Simulation summary

When tetragonal Y$_{5}$Ni$_{2}$Bi [I4/mcm] (-1.2% biaxial strain in the (001) plane) is calculated with PET-OMAD-S (machine-learned potential), the cell volume per atom is 24.1 A^3/atom.